First-principles data

Task: estimate the HSE06 result for neutral antisite Nb on the Rh sublattice (Nb$_{Rh}$) in hexagonal RhMn$_3$Nb$_2$ in P6$_3$/mmc (36 atoms per supercell).
Answer: density of states within about 0.4 eV of the Fermi level 0.715 states/eV per atom

Q: What does rVV10 give for trigonal Ga$_{21}$In$_3$Te$_{10}$Br$_2$S$_{12}$ in P3 (dopants close together)?
A: The shortest distance between the two Br atoms is 4.063 Å.

Task: estimate the HSEsol result for orthorhombic Zn$_3$Cu$_2$ (100) in Fdd2 (film thickness 8.7 Å).
Answer: calculated band gap 0.00 eV

Q: What does vdW-DF-cx give for a sheet of rhombohedral Pt$_3$TeS$_4$Se in R3 (number of layers: 1) (remark: doubtful)?
A: The electron affinity is 4.03 eV.

Task: estimate the PBEsol result for a (110) film of FeNi (approximately 10 Å thick, {110} in cubic notation, with cobalt replacing the outermost iron).
Answer: work function 4.46 eV

Task: estimate the r2SCAN result for tetragonal MoW$_4$Nb$_5$ (101) in P4/mmm (film thickness 12.6 Å).
Answer: surface energy 3.35 J/m2

Q: What does rVV10 give for a sheet of trigonal W$_2$HfO$_8$ in P$\bar{3}$m1 (layer count 3)?
A: The cleavage energy is 0.57 J/m2.

Q: What does PET-OMat-S (machine-learned potential) give for tetragonal AlCo$_2$Mo in P4/mmm?
A: The lowest optical phonon at the zone centre (negative if imaginary) is 174.2 cm⁻¹.

Task: estimate the HSE06 result for a Ru atom occupying a Si lattice site (Ru$_{Si}$) in cubic Ni$_3$Si in Pm$\bar{3}$m (substitution level 1/8).
Answer: density of states within about 0.4 eV of the Fermi level 0.228 states/eV per atom, spin polarisation near the Fermi level 33.80 %, net spin moment of the cell 12.01 μB and largest spin moment on one atom 2.156 μB

Q: What does optB86b-vdW give for a neutral H interstitial in Mo2S3Te in P2/m (24-atom cell)?
A: The calculated widest gap near the Fermi level is 0.332 eV and the calculated gap between filled and empty levels is 0.000 eV.

Q: What does r²SCAN+D3(BJ)+SOC give for orthorhombic Cu$_5$Au (010) in Cmmm (film thickness 11.0 Å)?
A: The work function is 4.57 eV.

Q: What does OFR2 give for tetragonal CdSn$_2$S$_3$ in I4/mmm?
A: The density of states within about 0.4 eV of the Fermi level is 0.072 states/eV per atom.

Q: What does HSE12 give for Mn2CuAs2O8 in P-1?
A: The calculated band gap is 3.41 eV.

Task: estimate the r2SCAN result for a neutral Zr vacancy in Zr2RuGe2 in P4/mbm (30-atom cell, from the pure elements).
Answer: formation energy 3.34 eV

Task: estimate the r2SCAN result for tetragonal IrTaCa in P4/nmm.
Answer: density of states within about 0.2 eV of the Fermi level 0.639 states/eV per atom

Task: estimate the r²SCAN+D3(BJ) result for a neutral missing vanadium atom (Va$_{V}$) in monoclinic VScO$_4$ in P2/c (48-atom host supercell, chemical potentials taken from the elemental phases).
Answer: formation energy 15.84 eV